At the r²SCAN+rVV10 level, TiZnAl5As7 [P1] shows a bulk elastic modulus of 75 GPa.
According to r2SCAN, W₃B₂ (tungsten boride) [No. 127] has an average volume per atom of 11 A^3/atom.
According to r²SCAN+rVV10, Li₄Zn₂GaVS₈ [No. 5] has a ΔHf of -1.1 eV/atom.
According to r2SCAN, a (02-21)-oriented surface of intermetallic Ti₆Ru₆OsAl [No. 148] has a surface energy σ of 3.1 J m-2.
At the HSE06 level, Zn2AuScO4 [P-3m1] shows a theoretical Eg^dir of 3.37 eV and a theoretical Eg (with SOC) of 2.07 eV.
At the r²SCAN+U+rVV10 level, CuSO₄ [No. 2] shows a shear modulus of 23 GPa and a Young modulus of 58 GPa.
According to r2SCAN, intermetallic Co₄Pt₄Cu [No. 12] has a ΔHf of 0.0 eV/atom.
At the r²SCAN+rVV10 level, AgIn₃Se₅ (silver indium selenide) [No. 20] shows a bulk elastic modulus of 34 GPa.
According to vdW-DF3-opt2, KCu₂Sb (potassium copper antimonide) [No. 164] has a ΔHf of -0.1 eV/atom.
At the r²SCAN+rVV10 level, Ba₂Sb (barium antimonide) [No. 139] shows a crystallographic density Dx of 5.14 g/cm³, an energy above the lowest-energy combination of other phases of 23 meV/atom, a cohesive energy of 3.50 eV/atom and a total DOS at the Fermi energy of 0.44 per eV per atom. Experimentally, it has a density of 5.23 g/cm³ (La2Sb type, X-ray diffraction).
According to r²SCAN+rVV10, Sc2S3 [P21/m] has an average volume per atom of 21 A^3/atom.
At the HSE06 level, intermetallic NbCu₂Au₁₅In₂ [No. 12] shows a crystallographic density Dx of 16.29 g/cm³ and an energy above the lowest-energy combination of other phases of 13 meV/atom.
At the r²SCAN+rVV10 level, PbSn₃O₈ (lead tin oxide) [No. 15] shows an average volume per atom of 12 A^3/atom.
At the r2SCAN level, AcCoC2 [Amm2] (remark: the magnetic order is undecided) shows a net magnetization of 0.0 μB/atom.
At the r²SCAN+rVV10 level, Bi₄As₃Te [No. 6] shows a crystallographic density Dx of 8.43 g/cm³, an energy above the lowest-energy combination of other phases of 66 meV/atom, a cohesive energy of 2.74 eV/atom and a total DOS at the Fermi energy of 0.38 per eV per atom.
At the r²SCAN+rVV10 level, KNi4Sc16Ge4Te16 [P2/m] shows a net magnetization of 0.0 μB/atom.
At the r²SCAN+rVV10 level, NaSbOF₄ [No. 15] shows a net magnetization of 0.0 μB/atom.
At the r2SCAN level, Zn₅InTe₆ (zinc indium telluride) [No. 160] shows a bulk elastic modulus of 43 GPa.
According to r²SCAN+rVV10, a neutral vacant Se site (Va_{Se}) in Sr₅PtSe₄ (strontium platinum selenide) [No. 166] (Se-rich chemical potentials) has a ΔEf of 4.6 eV.
At the r2SCAN level, a (211)-oriented surface of CsCl-type LaZn (remark: perhaps lowered by a distortion) shows a surface energy σ of 0.9 J m-2.
At the HSE06 level, X2-Tm₂SiO₅ shows a crystallographic density Dx of 7.17 g/cm³ and an energy above the lowest-energy combination of other phases of -23 meV/atom.
At the r2SCAN level, the (001) surface of Tl2ThTe3 [C2/m] (another cut) (remark: may be polar) shows a surface energy σ of 0.5 J m-2.
According to r2SCAN, intermetallic W₁₇Re₁₂ [No. 217] has a shear modulus of 91 GPa and a Young modulus of 251 GPa.
At the r2SCAN level, Mn6Sn2C3 [P42/m] shows a theoretical bandgap of 0.0 eV.